| crystal | symmetry | system | functional | remark | result | experimental value |
|---|---|---|---|---|---|---|
| Th2CeO6 | Immm | - | r2SCAN+D4 | - | volume per atom 14.2 Å³ per atom | - |
| SnSi5 | P3m1, no. 156 | +2.4% biaxial strain in (0001), no Poisson relaxation | DFT (PBEsol) | - | total energy per atom referenced to zero strain 14.90 meV per atom; average in-plane stress (σxx + σyy)/2 (tensile > 0) 4.276 GPa | - |
| Ga6PAs3Sb2 | Pmm2 | - | PET-MAD-S 1.6+D3(BJ) (machine-learned potential) | - | volume per atom 23.9 Å³ per atom | - |
| TiSiC2 | R3m | - | DFT (PBE) | - | formation energy -0.12 eV atom⁻¹ | - |
| NbScGe4 | F222, no. 22 | - | r2SCAN meta-GGA | - | electronic DOS in a window of about ±0.2 eV centered on the Fermi energy 0.318 states/eV per atom | - |
| PtSeS | P3m1, no. 156 | +3% biaxial strain in (0001), no Poisson relaxation | r2SCAN+D3(BJ) | - | average nearest-neighbor distance 2.476 Å; d_min(S–first shell) 2.439 Å; longest S bond length in the first coordination shell 2.450 Å | - |
| ilmenite CdSnO3 | R-3 | - | DFT (PBE) | doubtful: it includes the strain energy of another functional's geometry | ΔE (vs. C2/m phase) -80.83 meV per atom | - |
| Ga2Th | I41/amd, no. 141 | under biaxial strain of +0.8% in the (001) plane | MACE-MPA-0 (machine-learned potential) | - | total energy per atom referenced to zero strain 1.763 meV per atom; average in-plane stress (σxx + σyy)/2 (tensile > 0) 1.557 GPa | - |
| MnMgSe2 | P-4m2, no. 115 | - | TPSS | doubtful: it includes the strain energy of another functional's geometry | formation energy -0.91 eV atom⁻¹ | - |
| MoSeTe | P-6m2, no. 187 | under biaxial strain of +1% in the (0001) plane | PET-OMat-S+D3(BJ) (machine-learned potential) | - | volume per atom 22.2 Å³ per atom | - |
| AlPO4 | P21 | - | MACE-MPA-0 (machine-learned potential) | - | formation energy -2.84 eV atom⁻¹ | AlPO4 (phase not stated): formation enthalpy = -1733.8 kJ/mol (single crystal, 298 K) |
| Sn2O | P-3m1, no. 164 | - | DFT (PBE) | - | D_calc 7.064 g cm⁻³; average nearest-neighbor distance 2.515 Å; length of lattice vector a 3.267 Å; c 6.443 Å; ⟨dNN⟩ (Sn site, 3-fold coordination) 2.515 Å | - |
| Ti3Nb2N5 | I4/mmm, no. 139 | +1% [100] uniaxial strain | r2SCAN meta-GGA | - | volume per atom 10.1 Å³ per atom | - |
| double perovskite strontium magnesium tungstate | I4/m, no. 87 | - | DFT (PBE) | - | wavenumber of the lowest-lying optical phonon at the Brillouin zone centre (negative if imaginary) -26.22 cm⁻¹ | - |
| Zn5MgO6 | P3m1, no. 156 | +3% [1-100] uniaxial strain | PET-MAD-S 1.6 (machine-learned potential) | - | total energy per atom referenced to zero strain 4.047 meV per atom; stress along the uniaxial loading direction (positive for tension) 3.752 GPa | - |
| ZrHfSr2O6 | P4/m, no. 83 | - | DFT (PBE) | doubtful: it includes the strain energy of another functional's geometry | formation energy -3.29 eV atom⁻¹ | - |
| SnTiBa2O6 | P4/mmm, no. 123 | +1% [100] uniaxial strain | DFT (PBEsol) | - | hole effective mass mh* harmonically averaged over directions 1.052 m0; total energy per atom referenced to zero strain 1.014 meV per atom; stress along the uniaxial loading direction (positive for tension) 2.596 GPa | - |
| Nb7MoN8 | Pmm2 | +1.6% biaxial strain in the (010) plane | DFT (PBE) | - | length of lattice vector a 3.019 Å; lattice constant b 11.03 Å; c 5.227 Å; D_calc 8.187 g cm⁻³; average nearest-neighbor distance 2.215 Å; d_min(N–first shell) 2.199 Å | - |
| Al6P5As | P3m1, no. 156 | under biaxial strain of +2% in the (0001) plane | GFN1-xTB (tight binding) | - | total energy per atom referenced to zero strain 7.172 meV per atom; average in-plane stress (σxx + σyy)/2 (tensile > 0) 2.599 GPa | - |
| RuTiCa2O6 | Fm-3m, no. 225 | - | SevenNet-0 (machine-learned potential) | - | wavenumber of the lowest-lying optical phonon at the Brillouin zone centre (negative if imaginary) -208.9 cm⁻¹ | - |
| GeSe (germanium selenide) | - | sheet, +2% equibiaxial in-plane strain | DFT (PBEsol) | without LO-TO splitting | highest-frequency Γ mode without LO–TO splitting 243 cm⁻¹ | - |
| TiZrGe2Si2 | C2, no. 5 | - | DFT (PBEsol) | - | formation energy -0.58 eV atom⁻¹ | - |
| GaTi3N4 | Pm-3m, no. 221 | keeping the ScTi3N4 lattice | DFT-LDA | - | computed electronic band gap 0.00 eV | - |
| Sn7Ge | P-43m | - | r2SCAN meta-GGA | - | B0 46 GPa | - |